Calculated properties

Q: What does GGA-PBEsol give for Y4Hf3 in I4/mmm?
A: The wavenumber of the lowest-lying optical phonon at the Brillouin zone centre (negative if imaginary) is 31.29 cm⁻¹.

Q: What does MACE-MPA-0 (machine-learned potential) give for WCo8 in I4/mmm?
A: The wavenumber of the lowest-lying optical phonon at the Brillouin zone centre (negative if imaginary) is 120.3 cm⁻¹.

Task: estimate the MACE-MPA-0+D3(BJ) (machine-learned potential) result for H12N3OPSn6 in R3m.
Answer: wavenumber of the lowest-lying optical phonon at the Brillouin zone centre (negative if imaginary) 25.90 cm⁻¹

Task: estimate the SevenNet-l3i5 (machine-learned potential) result for GaInMgS4 in R3m.
Answer: wavenumber of the lowest-lying optical phonon at the Brillouin zone centre (negative if imaginary) 53.03 cm⁻¹

Q: What does GGA-PBEsol give for GaNi2Y4Zn in R-3m?
A: The wavenumber of the lowest-lying optical phonon at the Brillouin zone centre (negative if imaginary) is 54.28 cm⁻¹.

Task: estimate the vdW-DF-cx result for Au2Lu in P6/mmm (uniaxial strain ∥ [0001]: +2.4%).
Answer: wavenumber of the lowest-lying optical phonon at the Brillouin zone centre (negative if imaginary) 40.55 cm⁻¹

Q: What does HSE06+D3(BJ) give for C10H2F4O2S in P-1 (at a pressure of 1 GPa)?
A: The wavenumber of the lowest-lying optical phonon at the Brillouin zone centre (negative if imaginary) is 50.28 cm⁻¹.

Task: estimate the PET-MAD-S 1.6 (machine-learned potential) result for Sn4SSe2Te in P4mm.
Answer: wavenumber of the lowest-lying optical phonon at the Brillouin zone centre (negative if imaginary) -105.8 cm⁻¹